When GaNbMn2 [P4/mmm, No. 123] is calculated with r2SCAN, the lightness (L*) is 75, the a* is 3, the colour coordinate b* is -2 and the chroma C* is 4.
When InNi2Er2 [P4/mbm, No. 127] is calculated with r2SCAN, the lightness (L*) is 80, the a* is 0.00, the colour coordinate b* is 3 and the chroma C* is 3.
When Zn4Ag [Immm, No. 71] is calculated with r2SCAN, the lightness (L*) is 92, the a* is 0.00, the colour coordinate b* is 3 and the chroma C* is 3.
We ran r2SCAN on Ba2Au4In3Ge [P-4m2] and found that its lightness (L*) is 84, its a* is 0.00, its colour coordinate b* is 6 and its chroma C* is 6.
We ran r2SCAN on In6ZnK [P4/mmm, No. 123] and found that its lightness (L*) is 85, its a* is 1, its colour coordinate b* is 0.00 and its chroma C* is 1.
When Cu3MgP2 [C2/m, No. 12] is calculated with r2SCAN, the lightness (L*) is 71, the a* is 0.00, the colour coordinate b* is -1 and the chroma C* is 1.
We ran r2SCAN on Sr4Rh2Zn3 [C2/m] and found that its lightness (L*) is 74, its a* is -1, its colour coordinate b* is 4 and its chroma C* is 4.
We ran r2SCAN on CuAl [P4/mmm] and found that its lightness (L*) is 90, its a* is 1, its colour coordinate b* is 0.00 and its chroma C* is 1.
When Cu5Pt6B [Immm, No. 71] is calculated with r2SCAN, the lightness (L*) is 81, the a* is 1, the colour coordinate b* is 1 and the chroma C* is 1.
We ran r2SCAN on Sn3PtBa [I4mm, No. 107] and found that its lightness (L*) is 79, its a* is -1, its colour coordinate b* is 1 and its chroma C* is 1.
When PdFe4Cr [F-43m, No. 216] is calculated with r2SCAN, the lightness (L*) is 79, the a* is 3, the colour coordinate b* is -3 and the chroma C* is 4.
We ran r2SCAN on Ti2AlB6 [P6/mmm] and found that its lightness (L*) is 77, its a* is 0.00, its colour coordinate b* is 0.00 and its chroma C* is 0.00.